Task: estimate the transition-state theory on r²SCAN+rVV10 result for the etch step (*Si)2(*SiF)CF + HF(g) → (*Si)(*SiF)CHF + *SiF (HF breaking the C-Si back bond; C in place of the reacting Si atom) on fluorine-passivated Si(100)-2×1 surface with one fluorine atom on each dimer atom (lateral cell size: 1.18 nm²) (remark: this method missed its lab check on barriers).
Answer: log10 of the forward rate per vacant site (s⁻¹) from the gas at a reactant partial pressure of 1 Torr and 25 °C -18.6, log10 of the forward rate per vacant site (s⁻¹) from the gas at a reactant partial pressure of 1 Torr and 250 °C -9.4, log10 of the forward rate per vacant site (s⁻¹) from the gas at a reactant partial pressure of 1 Torr and 600 °C -4.3, log base 10 of the per-second reaction rate constant of the adsorbed species at 25 °C -15.6, log base 10 of the per-second reaction rate constant of the adsorbed species at 250 °C -3.5 and log base 10 of the per-second reaction rate constant of the adsorbed species at 600 °C 2.9

Task: estimate the PBE0-D3(BJ)/SMD//B3LYP-D4 with no outer waters result for the aqueous conversion of [VO2(C2H4O2)(H2O)3]⁺ (distorted octahedral, singlet, ligand bound by 1 carboxyl O, protonated at carboxyl O) to [VO2(C2H4O2)(H2O)2]⁺ (trigonal bipyramidal, singlet, ligand bound by 1 carboxyl O, protonated at carboxyl O) (balanced by liquid water; ligand, in any protonation state: acetate) (remark: not checked against measurements).
Answer: Gibbs energy change under standard-state conditions at 25 °C 1.5 kJ mol⁻¹

Q: What does ωB97M(2)//PBE0-D3(BJ) give for the gas-phase reaction InH2(NEtMe) → InH2(NHMe) + C2H4 (remark: not checked against measurements)?
A: The single-step barrier height in enthalpy at 298 K is 279.8 kJ mol⁻¹.

Task: estimate the ωB97X-D3(BJ) result for an intermediate of the gas-phase ligand exchange ScCp3 + AlH3 → ScHCp2 + AlH2Cp (S = 0, new bonds formed and old bonds not yet broken).
Answer: distance between the Al and C atoms that become bonded in the reaction 2.13 angstrom and Mayer bond order of the new Al–C bond made by the reaction 0.82

Task: estimate the HSE06 ΔSCF on r²SCAN+rVV10 geometries result for a Cl atom (in ClF, which has no bond to the surface; bonded to F) of reacted ClF3 (split into ClF2 (on Hf) and F (on Hf)) on hydroxylated monoclinic HfO2(-111), with 2.3 terminal OH and 2.3 bridging OH per nm² (coverage 0.76 per nm²) (remark: not checked against measurements; other products may be lower; less sure, as electrons probably drifted into a level that the hole pulls down).
Answer: Cl 2p3/2 XPS peak shift in binding energy, referenced to Cl with 3 bonded F neighbours in ClF₃ vapour -6.98 eV

Task: estimate the r²SCAN-D4//ωB97X-D3(BJ) result for the reaction CoOBr(g) → CoO(g) + Br(g) (remark: not checked against measurements).
Answer: BDE at 0 K 3.69 eV

Task: estimate the r²SCAN-D4//ωB97X-D3(BJ) result for dissociative electron attachment to gas-phase LaBr₂(NH₂) yielding LaBr(NH₂)⁻ + Br (remark: not checked against measurements).
Answer: thermodynamic energy threshold E_thr at 0 K 4.04 eV

Q: What does r²SCAN + SOC + Boltzmann transport with a constant mean free path give for orthorhombic La₃Sn₅ in #63 (r2SCAN-relaxed structure, b < a < c) (remark: the same calculation in r2SCAN missed its lab check)?
A: The apparent charge-carrier density from the modulus of the mean Hall constant at 295 K is 1.04 ×10²² cm⁻³ and the ratio of Hall mobility to mean free path (in nm) at 295 K is 2.06 cm²/(V s).

Task: estimate the RPBE result for cubic gallium(III) arsenide (GaAs) in #216 ((100) equi-biaxial tensile straining with free Poisson relaxation perpendicular to the plane).
Answer: average in-plane true stress at 12% biaxial strain 7.69 GPa, average in-plane true stress at 14% biaxial strain 8.32 GPa, average in-plane true stress at 16% biaxial strain 8.85 GPa, average in-plane true stress at 18% biaxial strain 9.19 GPa, average in-plane true stress at 20% biaxial strain 9.40 GPa and average in-plane true stress at 22% biaxial strain 9.37 GPa

Task: estimate the ωB97M-V/C-PCM//B3LYP-D4 result for the aqueous oxidation of the Si-Si bond of Si(SiH3)(CH3)(OH)-SiH3 (a cluster model of silicon with carbon) by HO2⁻ (microsolvated by 3 additional H2O, c(etchant) = 1 mol/L, oxidation in multiple steps) (remark: this method missed its lab check).
Answer: Gibbs free energy of the reactant complex relative to the separated reactants at 25 °C -13.7 kJ mol⁻¹, ΔG‡(TS1) vs. separated reactants (Si–O formation, 25 °C) 24.0 kJ mol⁻¹, ΔGIM relative to the sum of the isolated reactants (adduct intermediate, T = 25 °C) 8.4 kJ mol⁻¹, free energy of the second transition state (Si–O bond forming, Si–Si and O–O bonds breaking, hydrogen transfer) with respect to the isolated reactants at 25 °C 15.5 kJ mol⁻¹ and ΔGPC relative to isolated reactants (T = 25 °C) -548.1 kJ mol⁻¹

Task: estimate the r²SCAN+rVV10 result for the band of the rock of CH3 bonded to Si (2 modes per cell) at the reacting site after the step O-H* + SiMe2(NMe2)2 → O-SiMe(NMe2)2* + CH4 on α-cristobalite SiO2(101) with 4.9 single silanols per nm² (1.6 nm² cell) (remark: such values missed their lab check in r2SCAN+rVV10; the product may have lower forms).
Answer: intensity-weighted band center in the harmonic approximation 809 cm-1

Task: estimate the binary-encounter-Bethe (BEB) theory on Hartree-Fock orbitals with an ωB97M-V threshold result for gaseous PHCl2 (name: dichlorophosphine) (remark: not checked against measurements).
Answer: total electron-impact ionization cross section at 12 eV 0.290 Å², total electron-impact ionization cross section at 15 eV 1.29 Å², total electron-impact ionization cross section at 20 eV 3.69 Å², total electron-impact ionization cross section at 30 eV 6.90 Å², total electron-impact ionization cross section at 50 eV 9.37 Å² and total electron-impact ionization cross section at 70 eV 9.75 Å²

Q: What does ωB97M-V/SMD//B3LYP-D4 give for the aqueous cleavage of the Si-Si bond of SiH2(OH)-Si(GeH3)3 (a cluster model of SiGe) by HF2⁻ (3 further explicit waters, etchant at 1 mol/L, associative path) (remark: this method missed its lab check)?
A: The ΔGPC relative to isolated reactants (T = 25 °C) is -94.7 kJ mol⁻¹.

Task: estimate the RPBE on r²SCAN+rVV10 geometries result for one Ti atom on free-standing monolayer 1H-MoSe2 with two Se vacancies, one in each face and as close as they can be (remark: not checked against measurements; leaving the opening costs more).
Answer: permeation barrier across the sheet, referenced to the landing site 2.27 eV

Q: What does HISS give for N on O's site in amorphous In-Ga-Zn oxide (In:Ga:Zn = 3:1:1) (at an O site originally bonded to In at 2.06 Å, In at 2.06 Å, In at 2.17 Å) (remark: a learned potential made the glass; not checked against measurements, and a related check on crystals missed; one site in one model)?
A: The reaction energy Er for occupying the vacant O site from ½N₂ (charge state going from 0 to -1, electron chemical potential at the CBM, negative if downhill) is 0.78 eV and the reaction energy Er for occupying the vacant O site from ½N₂ (charge state going from +2 to -1, electron chemical potential at the CBM, negative if downhill) is -0.30 eV.

Task: estimate the DD-PBE0 on HSE06 geometries result for a monovacancy neighboring substitutional As in cubic carbon (C) in #227 (charge +1, spin 1, about D3d symmetry, nucleus: C with 4 C at 1.54 to 1.56 Å, 2.46 Å from the atom with the most spin, mean of 6 alike).
Answer: isotropic ¹³C hyperfine coupling constant 3.30 MHz, axial component b of the carbon-13 hyperfine tensor (A∥ = a + 2b) 1.18 MHz and Voronoi spin population of the atom 0.016 electrons